Relaxed structures from a DFT study of C on S's site next to Re on Mo's site in MoS2 (P63/mmc); 2H polytype, at the measured lattice

They can include metastable forms, forms that only their symmetry keeps from distorting, and reference structures, such as a clean host or a free molecule. Many lattices were held, and may come from another functional. Learned potentials proposed many of the starting structures, and made any amorphous part.

A supercell with the defect (1 C, 39 Mo, 1 Re and 79 S atoms, charge +1), relaxed in r2SCAN:
120
Lattice="12.676 0 0 1.5845 -2.7444 -12.324 1.5845 13.7222 0" pbc="T T T"
S 6.308 -1.828 -10.798
S 9.505 -1.83 -10.814
S 12.702 -1.827 -10.798
S 4.73 0.88 -10.795
S 7.913 0.912 -10.814
S 11.096 0.913 -10.814
S 14.28 0.88 -10.795
S 3.169 3.665 -10.816
S 6.33 3.659 -10.816
S 9.503 3.661 -10.819
S 12.68 3.66 -10.815
S 4.751 6.42 -10.813
S 7.913 6.417 -10.815
S 11.09 6.408 -10.817
S 14.265 6.421 -10.815
S 3.203 9.204 -10.781
S 6.299 9.203 -10.781
S 9.5 9.152 -10.813
S 12.678 9.153 -10.813
C 3.167 -1.833 -10.133
Mo 7.919 -0.918 -9.257
Mo 11.091 -0.918 -9.258
Mo 3.167 1.839 -9.257
Mo 6.325 1.829 -9.258
Mo 9.504 1.83 -9.264
Mo 12.686 1.828 -9.258
Mo 4.751 4.583 -9.262
Mo 7.917 4.579 -9.265
Mo 11.089 4.577 -9.265
Mo 14.263 4.584 -9.264
Mo 3.169 7.337 -9.254
Mo 6.334 7.335 -9.254
Mo 9.504 7.323 -9.262
Mo 12.675 7.324 -9.261
Mo 11.089 10.065 -9.26
Mo 1.61 -0.945 -9.212
Mo 4.723 -0.946 -9.213
Re 4.751 10.111 -9.201
Mo 7.924 10.067 -9.25
Mo 14.255 10.069 -9.249
S 1.586 0.931 -7.694
S 4.748 0.93 -7.695
S 7.918 0.918 -7.709
S 11.09 0.919 -7.71
S 3.168 3.673 -7.704
S 6.335 3.665 -7.71
S 9.503 3.662 -7.71
S 12.676 3.666 -7.712
S 4.751 6.41 -7.703
S 7.92 6.408 -7.708
S 11.089 6.404 -7.708
S 14.258 6.412 -7.706
S 9.51 9.146 -7.7
S 12.669 9.147 -7.699
S 3.165 9.154 -7.693
S 6.337 9.153 -7.693
S 7.943 11.887 -7.685
S 11.089 11.894 -7.707
S 14.235 11.888 -7.685
S 4.751 11.872 -7.565
S 1.583 -0.914 -4.632
S 4.754 -0.913 -4.629
S 7.922 -0.915 -4.632
S 11.091 -0.914 -4.632
S 3.17 1.832 -4.635
S 6.337 1.83 -4.634
S 9.507 1.829 -4.634
S 12.675 1.831 -4.636
S 1.584 4.574 -4.634
S 4.753 4.574 -4.635
S 7.922 4.574 -4.637
S 11.092 4.573 -4.636
S 3.168 7.32 -4.633
S 6.337 7.32 -4.635
S 9.507 7.319 -4.637
S 12.676 7.319 -4.635
S 4.752 10.063 -4.629
S 7.922 10.064 -4.633
S 11.092 10.065 -4.633
S 14.26 10.064 -4.631
Mo 1.584 0.918 -3.083
Mo 4.752 0.918 -3.076
Mo 7.922 0.916 -3.08
Mo 11.093 0.916 -3.078
Mo 3.168 3.659 -3.079
Mo 6.337 3.66 -3.081
Mo 9.507 3.659 -3.081
Mo 12.676 3.658 -3.079
Mo 1.583 6.403 -3.079
Mo 4.753 6.404 -3.081
Mo 7.922 6.404 -3.082
Mo 11.091 6.403 -3.082
Mo 3.168 9.149 -3.076
Mo 6.338 9.149 -3.078
Mo 9.507 9.148 -3.08
Mo 12.675 9.149 -3.079
Mo 4.752 11.895 -3.076
Mo 7.922 11.893 -3.076
Mo 11.091 11.894 -3.077
Mo 14.26 11.895 -3.076
S 3.163 1.829 -1.522
S 6.337 1.831 -1.525
S 9.507 1.831 -1.527
S 12.681 1.828 -1.524
S 1.583 4.573 -1.524
S 4.752 4.575 -1.526
S 7.922 4.575 -1.528
S 11.091 4.574 -1.527
S 3.169 7.318 -1.526
S 6.338 7.318 -1.527
S 9.506 7.317 -1.528
S 12.674 7.318 -1.527
S 1.583 10.065 -1.524
S 4.753 10.065 -1.523
S 7.922 10.063 -1.525
S 11.091 10.062 -1.526
S 3.168 12.817 -1.522
S 6.336 12.81 -1.522
S 9.507 12.81 -1.524
S 12.676 12.81 -1.523
